## Li$_2$ZrTeO$_6$ [R3], substitutional Nb on the Te site (NbTe), substitution level 1/4
PBE results
remark: doubtful
substitution energy: -4.0 eV